Computed values

GGA-PBEsol predicts that Ti4TaW3C4 in Cm has a mean atomic volume of 13 A^3/atom.
SevenNet-l3i5 (machine-learned potential) gives TaW3S7Te in Cm (remark: doubtful: it includes the strain energy of another functional's geometry) an enthalpy of formation of -0.8 eV per atom.
MACE-MPA-0 (machine-learned potential) predicts that tetragonal lanthanum titanium vanadium oxide (La₂TiVO₆) in P4/mmm (remark: without LO-TO splitting) has a top zone-centre optical mode of 672 cm⁻¹.
r2SCAN+D3(BJ) gives monoclinic ordered AlTe₀.₂₅Se₀.₃₇₅S₀.₃₇₅ in Cm (-0.75% biaxial strain in the (100) plane) a mean atomic volume of 25 A^3/atom.